Computed values

HSE06 hybrid DFT gives the (100) Pd₃Pt₄Sb surface (space group I4/mmm) (7.9 Å thick) a density of electronic states g(E) within roughly 0.2 eV on either side of the Fermi level of 0.766 states/eV per atom.

TASK gives Sc incorporated on the In sublattice in rock-salt InSe (doped with 3.7% scandium) (remark: doubtful: the k-mesh, or the interpolation on it, may be too coarse) a density of electronic states g(E) within roughly 0.4 eV on either side of the Fermi level of 0.329 states/eV per atom.

HSE12s predicts that Mg incorporated on the Ag sublattice in a sheet of Ag₂Br₆Tc (1 out of 8) has a density of electronic states g(E) within roughly 0.4 eV on either side of the Fermi level of 0.391 states/eV per atom.

optB86b-vdW gives In incorporated on the Zn sublattice (site 2 of 3) in SnY₆Zn₅ (space group C2/m) (1 out of 10) (remark: doubtful: it includes the strain energy of another functional's geometry) an energy of substitution of -0.33 eV.

r2SCAN meta-GGA gives Fe incorporated on the Mg sublattice in double perovskite GeLa₂MgO₆ (1 out of 4) an energy of substitution of 3.76 eV.

DFT-LDA gives SrOsO3 (space group C2/m) a density of electronic states g(E) within roughly 0.2 eV on either side of the Fermi level of 0.306 states/eV per atom.

r²SCAN+rVV10 gives the (001) surface of Sc2FeC2 (space group C2/m) (10.8 Å film) a net magnetization of 0.22 μB per atom.

optB88-vdW gives AlNbNi₂ (space group P4/mmm) a density of electronic states g(E) within roughly 0.2 eV on either side of the Fermi level of 0.686 states/eV per atom and a mean carrier speed at the Fermi energy of 4.251 10⁵ m/s.

DFT (PBEsol) gives the (100) Cu₂SSe₂Si surface (space group Cmc2₁) (17.0 Å thick) an EA of 3.80 eV.

PBEsol+SOC gives Al₂CoFeMn₂ (space group P4mm) a net magnetization of 0.61 μB per atom.

HSE06 hybrid DFT predicts that Cd incorporated on the Pb sublattice in Ba₃O₉Pb₂Sc (space group P3̄m1) (1 out of 4) (remark: doubtful: a missing or small moment may come from starting with too little spin, or none) has a density of electronic states g(E) within roughly 0.4 eV on either side of the Fermi level of 0.364 states/eV per atom.

HSE06 hybrid DFT predicts that C₃Hf₂Mo₂ (space group C2/m) (remark: doubtful: it includes the strain energy of another functional's geometry) has a formation energy from the elements of -0.64 eV per atom.

r2SCAN meta-GGA predicts that CoHfScZn (space group P4mm) has a volume of 17.0 Å³/atom.

DFT (PBEsol) predicts that Ir incorporated on the Co sublattice (site 1 of 2) in Al₄Co₂CuNi (space group Pmm2) (1 out of 8) has an energy of substitution of -0.64 eV.

DFT-LDA predicts that a neutral S-on-Mo antisite (next to 5 S and 1 Se) in Mo5S6Se4 (space group Cm) (30-atom cell) has a calculated occupied-unoccupied gap of 0.141 eV.

r²SCAN+rVV10 predicts that Se incorporated on the N sublattice (site 3 of 3) in C₃N₆Y₂ (space group C2/m) (1 out of 18) has a net μ_spin per cell of 1 μ_B and a largest local magnetic moment (spin contribution) of 0.126 μ_B.

r2SCAN meta-GGA predicts that As₂BaPt₂ (space group I4/mmm) has a density of electronic states g(E) within roughly 0.4 eV on either side of the Fermi level of 0.407 states/eV per atom.

r²SCAN+rVV10 gives the neutral Mg self-interstitial in MgNiY₂ (space group P4/mmm) (32-atom supercell, referenced to the pure elements) a defect formation energy of 1.10 eV.

DFT (PBEsol) predicts that GaNb (space group I4₁/amd) has a volume of 16.2 Å³/atom.

PET-OMAD-S (machine-learned potential) predicts that Si incorporated on the Ge sublattice in CoGe₄Ni (space group Fmmm) (1 out of 16) has an energy of substitution of -0.27 eV.

r²SCAN+D3(BJ) predicts that HfS₂Te₂Zr (space group Cm) has a volume of 27.1 Å³/atom.

DFT (PBEsol) predicts that the (112̄0) CoLa₂MnO₆ surface (space group R3̄) (10.9 Å thick) has an E_surf of 1.13 J/m².

r2SCAN meta-GGA gives Co₃Rh₃W₂ (space group P6̄m2) a cell length a of 5.315 Å and a c-axis lattice parameter of 4.250 Å.

r2SCAN meta-GGA predicts that the (110) surface of YbAu2 (space group I4/mmm) (10.3 Å film) has a separation of the film's two opposite outermost atomic planes of 7.974 Å.